[r2SCAN with a full core hole] amorphous InGaZnO4 of low density (5.53 g/cm³), O atom (neighbours Ga at 1.87 Å (which has 4 O), Zn at 2.01 Å (4 O), In at 2.14 Å (5 O), In at 2.43 Å (5 O)), defect-free, quenched sample 4, 1 eV broadening, energy scale calibrated to ZnO's measured peak (remark: not checked against measurements; a learned potential made the glass): O K-edge XANES peak height (absolute cross section, peak 1 of 2) = 1.05 Mb, O K-edge XANES peak height (absolute cross section, 2nd of 2 peaks) = 1.12 Mb